Simulation summary

Formula; Case; Theory; Remark; ¹⁷O C_Q [MHz]
reduced-density amorphous InGaZnO4 (ρ = 4.75 g cm⁻³); "O atom (bonded to 1 In and 3 Zn; 2.96 Å from the defect) at interstitial H (charge -1; as a hydroxyl; nearest metals Zn at 2.4 Å, In at 2.5 Å, Zn at 2.5 Å, Zn at 2.9 Å and Ga at 3.1 Å)"; LAK on r2SCAN geometries; "such values missed their lab check; a learned potential made the glass; metals trap two of the electrons, and in HSE06 such forms are almost never as stable as charge +1"; -1.41